DFT results

A free-standing (001) slab, 1.17 nm thick, of MoSi₂ in I4/mmm, tetragonal (atomic layers: 9, termination: Si on Mo (both surfaces), as-cut outer layer spacing: 1.29 Å, adsorbate: H (ordered, top surface), coverage: 9.7 atoms/nm², temperature: 300 K, current direction: [110]) was studied in RPBE on rescaled r2SCAN geometries (remark: not checked against measurements), where its ballistic conductance per width (Fermi level shifted by -0.2 eV) equals 5.33 G₀/nm, its ballistic conductance per width (Fermi level shifted by -0.1 eV) equals 5.21 G₀/nm, its ballistic conductance per width (Fermi level shifted by +0.1 eV) equals 5.65 G₀/nm and its ballistic conductance per width (Fermi level shifted by +0.2 eV) equals 5.50 G₀/nm.
Within HSE06, the La_C defect in zinc-blende SiC (atoms exchanged with reservoirs of the pure elements) (remark: not converged with the cell's size; a hybrid suits this metal reservoir poorly; not checked against measurements) is found to have a formation energy with Fermi level at valence band top (charge +1) of 9.86 eV.
a-InGaZnO (In:Ga:Zn = 3:2:1) with one O atom replaced by Cl (Fermi level at E_c, reference states 1/2 Cl₂ and 1/2 O₂, first shell of the O site before defect formation: Ga 1.88 Å, Zn 1.98 Å, In 2.36 Å, In 2.58 Å) was studied in DD-PBE0 (remark: a learned potential made the glass; not checked against measurements; one site in one model; includes a lasting rearrangement of the glass), where its formation energy (charge -1) equals 2.50 eV.
Within r2SCAN, the Tiᵢ defect in Si (remark: this charge state isn't settled; may be far off, from a poor partition) is found to have a Bader charge of the Ti atom (defect charge 0) of 1.08 e.
P63mc GaN containing 1.2×10²¹ cm⁻³ of Sn_Ga substitutional defects (2.78% of Ga sites) (periodically doped with neutral impurities, r2SCAN cell parameters from before doping, excluding SOC) was studied in TASK on r2SCAN geometries (remark: not checked against measurements), where its shift of the valence band edge on doping (aligned at the host's cores) equals -0.045 eV, its spectral weight kept by the valence band edge equals 99 %, its share of the valence band edge on Sn equals 0.3 %, its shift of the conduction band edge on doping (aligned at the host's cores) equals -0.214 eV, its spectral weight kept by the conduction band edge equals 96 % and its share of the conduction band edge on Sn equals 4.1 %.
Within HSE06 at r2SCAN's lattice, a nearest-neighbor N_O–Ge_Zr pair in m-ZrO₂ (net charge +3, oxygen site of coordination number 3, defect symmetry C1) is found to have a mean distance from N to 2 O neighbours (for the defect's N) of 1.403 Å.
the gas-phase reaction TaF5(CO) → TaF5 + CO was studied in a collision-limit estimate on PBE0-D3(BJ) (remark: not checked against measurements; at the collision or kT/h limit), where its log10 of an upper bound on the high-pressure rate constant in s⁻¹ (200 °C) equals 13.0.
Within rev-vdW-DF2, CH₂C(CH)O adsorbed on the Ru(101̄5) surface (remark: this method missed its lab check) is found to have a formation energy (against CH4(g), H2O(g) and H2(g)) of 2.04 eV.
The Hg_Ga defect in GaN (in the q = -1 charge state) was studied in HSE06 (remark: from a small supercell, whose images affect the defect strongly), where its on-site force constant of Hg (softest direction) equals 10.3 eV/Å², its on-site force constant of Hg (intermediate direction) equals 10.3 eV/Å² and its on-site force constant of Hg (stiffest direction) equals 11.5 eV/Å².
An O atom (bonded to 2 In and 2 Zn; 3.35 Å from the defect) at an O vacancy (charge +2; the missing O was bonded to 1 Ga and 2 Zn; nearest metals Ga at 2.0 Å, Zn at 2.1 Å, Zn at 2.7 Å, Ga at 3.1 Å and Ga at 3.1 Å) in amorphous InGaZnO₄ quenched at 3 K/ps was studied in r2SCAN (remark: not checked against measurements; a learned potential made the glass; the structure isn't a minimum in HSE06; includes a lasting rearrangement of the glass; without the cell's charged background, about 0.2 eV higher per unit of positive charge; with the core hole its sign may differ), where its initial-state O 1s binding-energy shift (relative to its element's mean in the defect-free film) equals 0.26 eV and its initial-state O 1s binding-energy shift (relative to the same atom without the defect) equals -0.04 eV.
A C atom (bonded to 3 H and O) of gaseous 1-methoxy-2-methyl-2-propanol (Hmmp) (molecule in vacuo) was studied in RPBE ΔSCF on r2SCAN+rVV10 geometries, where its core-level C 1s binding energy (from the vacuum level, calibrated to one measured line) equals 292.21 eV and its core-level C 1s binding-energy shift (relative to C bonded to 4 H in gaseous CH4) equals 1.37 eV.
Si on Cu's site in Cu2O in Pn-3m was studied in r2SCAN with HSE06 band edges + a hydrogenic model with r2SCAN's band mass (remark: spin-orbit coupling matters here, and is left out), where its transition level above valence band (+1/0) equals 1.88 eV and its transition level below conduction band (+1/0) equals 0.15 eV.